Computed values

r2SCAN+rVV10 gives BiCuS2 [Pnma, orthorhombic] an electron band mass of 0.59 m₀.